Computed values

Formula & Space group & Case & Functional & Remark & Result \\
\hline
In$_4$Ga$_4$SSe$_7$ & Cm & S$_{\mathrm{In}}$ (q = 0) center (site 3 of 4), periodic cell with 48 atoms & HISS & - & calculated largest gap near E$_F$ 0.754 eV; calculated E$_{LUMO}$ − E$_{HOMO}$ 0.727 eV; total spin moment m$_s$ of the cell 1 Bohr magnetons; maximum local spin moment 0.590 Bohr magnetons \\
SiC$_2$N$_4$ & Pn$\bar{3}$m & Co$_{\mathrm{C}}$ center, on 1 of 16 sublattice sites & r²SCAN & - & cell length a 6.604 Å; avg. dopant–NN distance (2 neighbors) 1.636 Å; lattice volume change on a per-atom basis -1.759 % \\
Mn$_3$RuIn$_4$Sn$_4$ & P4 & - & PBEsol & - & mean atomic volume 19.4 Å^3/atom \\
CoSO4 & Pnma & N substituting for O (3-fold site), 1 in 32 & HSE06 & not the ground state & calculated E$_{LUMO}$ − E$_{HOMO}$ 2.102 eV; total spin moment m$_s$ of the cell 25 Bohr magnetons; maximum local spin moment 2.767 Bohr magnetons \\
CsRbH2Br4 & I422 & - & HSE06+BSE & - & real part of the complex refractive index at 589 nm with excitonic effects 1.863 \\
Fe3C-type Pt$_3$Si & - & (100) surface plane, film 5.5 angstroms in thickness & HSE06 & - & electron work function 4.96 eV \\
Mg$_5$Zn$_3$O$_8$ & I4/mmm & Cu$_{\mathrm{Mg}}$ center (site 2 of 2), on 1 of 10 sublattice sites & HSE06 & - & energy of substitution 4.54 eV \\
UPTe & I4/mmm & Vac$_{\mathrm{P}}$ (q = 0) center, periodic cell with 30 atoms & PBEsol & - & mean density of states in a window of roughly ±0.4 eV centred on E$_F$ 2.048 states/eV per atom; near-E$_F$ spin polarization 67.41 %; total spin moment m$_s$ of the cell 16.5 Bohr magnetons; maximum local spin moment 1.577 Bohr magnetons \\
SiO$_2$ & Pmma & Vac$_{\mathrm{Si}}$ (q = 0) center (site 2 of 2), periodic cell with 36 atoms & PBEsol & - & total spin moment m$_s$ of the cell 4 Bohr magnetons; maximum local spin moment 0.783 Bohr magnetons \\
HfZrV$_4$ & F$\bar{4}$3m & Ti$_{\mathrm{Hf}}$ center, on 1 of 4 sublattice sites & HSE06 & - & mean density of states in a window of roughly ±0.4 eV centred on E$_F$ 1.419 states/eV per atom \\
CaGa3Al & I4mm & (100) surface, 13.0 Å film & r2SCAN+SOC & doubtful: it includes the strain energy of another functional's geometry & surface formation energy 0.74 J/m^2 \\
CaAu$_4$Ag$_2$ & I4/mmm & - & r2SCAN+D3(BJ) & - & mean density of states in a window of roughly ±0.4 eV centred on E$_F$ 0.318 states/eV per atom \\
Zr$_5$Se$_4$ & I4/m & (001) surface plane, film 3.6 angstroms in thickness & HSE06 & - & electron affinity 3.28 eV \\
NiAu$_3$As$_8$ & R$\bar{3}$ & Vac$_{\mathrm{As}}$ (q = 0) center (next to 1 As, 2 Au and 1 Ni), 24-atom supercell, referenced to the pure elements & rev-vdW-DF2 & doubtful: it includes the strain energy of another functional's geometry & ΔE$_f$ 1.34 eV \\
HfZrS$_2$Te$_2$ & - & Sb$_{\mathrm{Te}}$ center in a sheet, doped with 25% antimony & rev-vdW-DF2 & doubtful & electron work function 5.54 eV \\
Sr4Mg3 & Cmmm & Zn substituting for Mg, 1 in 12 & PBEsol & - & energy of substitution 0.24 eV \\